Simulation summary

crystal  space group  theory  C11 [GPa]  C12 [GPa]  C44 [GPa]
Zr-Rh-Cu-Al compound ZrRhCuAl  F-43m, No. 216  r2SCAN meta-GGA  206  142  34.4